Formula & Case & Method & Remark & Result \\
\hline
V_Ga–2H near the a-Al$_2$O$_3$/a-InGa$_3$Zn$_2$O$_8$ interface & d$_{int}$ = 2.2 Å (in a-InGa$_3$Zn$_2$O$_8$, from interface #1) & HISS & one site in one model; includes a wider rearrangement of the stack; not checked against measurements & total binding energy with respect to 2 isolated H atoms (positive = stable), with the charge state held at +2 9.69 eV; total binding energy with respect to 2 isolated H atoms (positive = stable), with the charge state held at +1 9.18 eV; total binding energy with respect to 2 isolated H atoms (positive = stable), with the charge state held at 0 7.96 eV; total binding energy with respect to 2 isolated H atoms (positive = stable), with the charge state held at -1 8.97 eV; E$_b$ relative to 2 free H atoms (positive if bound), E$_F$ at midgap of a-InGa$_3$Zn$_2$O$_8$ 8.88 eV \\
near-interfacial V_O defect containing 2 added H atoms, a-Al$_2$O$_3$ on a-InGaZnO$_4$ & d$_{int}$ = 0.6 Å (in a-Al$_2$O$_3$, from interface #1) & HSE06 & one site in one model; a lower structure may be missing; the passivant doesn't stay bonded at the defect; not checked against measurements & energy released on binding 2 free H atoms, for E$_F$ = E$_{VBM}$ of amorphous InGaZnO$_4$ 9.90 eV; E$_b$ relative to 2 free H atoms (positive if bound), E$_F$ at midgap of a-InGaZnO$_4$ 7.28 eV; E$_{bind}$(2 H) referenced to free atoms, positive for binding, at E$_F$ = E$_C$ of a-InGaZnO$_4$ 4.65 eV \\